Calculated properties

At the PBE level, ordered Sn0.25Si0.75 (space group P3m1) ((0001)-plane biaxial strain: +1.6%) shows a strain along the (0001) plane normal of -0.532 %.
According to PBE+D3(BJ), MoVSSe3 (space group P3m1) ((0001)-plane biaxial strain: -1%) has a strain along the (0001) plane normal of 0.537 %.
At the PBE+D3(BJ) level, ordered GaTe0.5S0.5 (space group P-6m2) ((0001)-plane biaxial strain: +1.5%) shows a strain along the (0001) plane normal of -1.247 %.
According to PBE+D3(BJ), Bi6TeSe5 (space group P3m1) ((0001)-plane biaxial strain: +2%) has a strain along the (0001) plane normal of -2.352 %.
According to PBEsol, ordered CdS0.5Te0.5 (space group P3m1) ((0001)-plane biaxial strain: +1.5%) has a strain along the (0001) plane normal of -1.278 %.
According to PBE+D3(BJ), ordered WS0.75Se1.25 (space group P3m1) ((0001)-plane biaxial strain: +3%) has a strain along the (0001) plane normal of -1.042 %.
At the PBEsol level, TiTa6 (space group R-3) ((0001)-plane biaxial strain: +1.5%) shows a strain along the (0001) plane normal of -1.610 %.
According to PBE+D3(BJ), ordered W0.5Mo0.5Se2 (space group P-3m1) ((0001)-plane biaxial strain: +3%) has a strain along the (0001) plane normal of -1.137 %.
According to LDA, WMo3N4 (space group P3m1) (+1.6% biaxial strain in the (0001) plane) has a strain along the (0001) plane normal of -0.949 %.
At the PBEsol level, ordered Ta0.4Nb0.6N (space group P-6m2) ((0001)-plane biaxial strain: -1.2%) shows a strain along the (0001) plane normal of 0.470 %.
According to r²SCAN, NbSi6C7 (space group R3m) ((0001)-plane biaxial strain: +1%) has a strain along the (0001) plane normal of -0.283 %.
According to PBEsol, MoN (space group P63/mmc) ((0001)-plane biaxial strain: -0.8%) has a strain along the (0001) plane normal of 0.454 %.
At the PBE level, GeSi5C5Sn (space group R3) ((0001)-plane biaxial strain: -1%) shows a strain along the (0001) plane normal of 0.205 %.
At the PBE+D3(BJ) level, VTaSe4 (space group P-6m2) ((0001)-plane biaxial strain: -1.6%) shows a strain along the (0001) plane normal of 0.812 %.
According to PBE+D3(BJ), WMo3S4Se4 (space group P3m1) ((0001)-plane biaxial strain: +1.2%) has a strain along the (0001) plane normal of -0.431 %.
At the r²SCAN level, V2NbN3 (space group P-6) (+2.25% biaxial strain in the (0001) plane) shows a strain along the (0001) plane normal of -0.864 %.
According to PBE, Ti6AlSiC4 (space group P-6m2) (+1% biaxial strain in the (0001) plane) has a strain along the (0001) plane normal of -0.511 %.
At the PBEsol level, ordered CdSe0.5Te0.5 (space group R3m) ((0001)-plane biaxial strain: +3%) shows a strain along the (0001) plane normal of -2.528 %.
According to PBE+D3(BJ), MoSSe (space group P-3m1) ((0001)-plane biaxial strain: -3%) has a strain along the (0001) plane normal of 1.176 %.
At the PBEsol level, rhombohedral Sb (space group R-3m) (+1% biaxial strain in the (0001) plane) shows a strain along the (0001) plane normal of -1.009 %.
At the PBEsol level, ScTaInC (space group P63mc) ((0001)-plane biaxial strain: +1.6%) shows a strain along the (0001) plane normal of -0.779 %.
At the PBEsol level, Li2Ca4ZnCd (space group R-3m) ((0001)-plane biaxial strain: +1.5%) shows a strain along the (0001) plane normal of -0.891 %.
According to PBE+D3(BJ), 3R-WS2 (space group R3m) (-1.5% biaxial strain in the (0001) plane) has a strain along the (0001) plane normal of 0.754 %.
At the r²SCAN level, MgRh6P4 (space group P-6m2) ((0001)-plane biaxial strain: +2%) shows a strain along the (0001) plane normal of -2.446 %.